First-principles data

compound & space group & functional & calculated direct gap E$_g$^dir [eV] \\
\hline
silver copper palladium oxide (AgCu$_3$Pd$_2$O$_6$) & Pmna & hybrid DFT (HSE06) & 1.70 \\